Simulation summary

| formula | space group | theory | remark | energy of mixing from Si3N4 and Ge3N4 in the P31c structure [meV/atom] |
|---|---|---|---|---|
| ordered Si2.25Ge0.75N4 | P1, no. 1 | HSE06 hybrid DFT | doubtful: it includes the strain energy of another functional's geometry | 4.082 |